{"formula": "IGZO (InGaZnO₄)", "sg": "P2/m", "case": "oxygen interstitial (Oᵢ), Ga and Zn ordered in rows, charge -1, spin 1/2, about Cs symmetry, nucleus: In with 6 O at 2.12 to 2.24 Å, 5.96 Å from the atom with the most spin, mean of 2 alike", "xc": "DD-PBE0 on HSE06 geometries", "remark": "this charge is never the stable one; the state is in doubt", "quadrupole coupling eQVzz/h of ¹¹⁵In [MHz]": 184, "net spin on the atom (in its Voronoi cell) [electrons]": 0.000}